According to PBEsol on HSE06 geometries, Pd incorporated on the Al sublattice (Pd_Al) in 2H-AlN (+1 charge state, spin-1, near-C_3v symmetry) has a net spin on all the Al atoms of 0.11 electrons, a net spin on all the N atoms of 1.14 electrons and a net spin on all the Pd atoms of 0.76 electrons.
At the r²SCAN on HSE06 geometries level, the Cl-Ge pair (Cl_O–Ge_Al) in corundum (Al2O3) (defect charge +1, electron spin 1/2, point symmetry ~C1) (remark: this charge is never the stable one) shows a net spin on all the Al atoms of 0.02 electrons, a net spin on all the Cl atoms of 0.07 electrons, a net spin on all the Ge atoms of 0.39 electrons and a net spin on all the O atoms of 0.53 electrons.